First-principles data

transition-state theory on HSE06-D3(BJ)//r2SCAN+rVV10 run on SiOCH modeled as methylated amorphous SiO₂ with 2.8 Si-CH₃ and 1.4 OH groups per nm², following O-H* + MoO₂Br₂ → O-MoO₂Br* + HBr, reaction MoO2Br* + H2 → MoHO2* + HBr, 1.45 nm² cell, gas at 10 Pa (remark: not checked against measurements; one patch of a glass that a learned potential made; the slab may have a lower form) finished: log10 of the net rate per site in s⁻¹, ignoring competing reactions (150 °C) = -14.5, log10 of the net rate per site in s⁻¹, ignoring competing reactions (250 °C) = -11.2, log10 of the net rate per site in s⁻¹, ignoring competing reactions (350 °C) = -9.0, log10 of the net rate per site in s⁻¹, ignoring competing reactions (450 °C) = -7.4